DFT results

amorphous InGaZnO4 with 6.9 OH/nm², MoO2Cl2 adsorbed on a full inhibitor layer of (dimethylamino)trimethylsilane (bound by SiMe3(NMe2) + H* → SiC3H9* + C2H7N; 3.4 per nm²), less one molecule per cell,, 1.16 nm² surface unit cell
functional: optB88-vdW//r2SCAN+rVV10
remark: not checked against measurements; one patch of a glass that a learned potential made; the slab has a lower form
molecular adsorption energy (negative if bound): -1.37 eV

methylated amorphous SiO2 (a model of SiOCH), with 2.8 Si-CH3 and 1.4 OH per nm², carrying the product of O-H* + Ru(dmbd)(CO)3 → O-Ru(CO)3(dmbd·H)*, reaction Ru(CO)3(dmbd·H)* + H2 → Ru(CO)2(dmbd·H)(H2)* + CO, at a gas pressure of 10 Pa, in a 1.45 nm² simulation cell
functional: transition-state theory on r2SCAN+rVV10
remark: not checked against measurements; one patch of a glass that a learned potential made; the ligand could probably leave far faster unaided; the saddle may be that of another motion; the slab may have a lower form; with estimated vibrations
log10 of the net rate per site in s⁻¹, ignoring competing reactions (150 °C): -13.8
log10 of the net rate per site in s⁻¹, ignoring competing reactions (250 °C): -10.4
log10 of the net rate per site in s⁻¹, ignoring competing reactions (350 °C): -8.1
log10 of the net rate per site in s⁻¹, ignoring competing reactions (450 °C): -6.5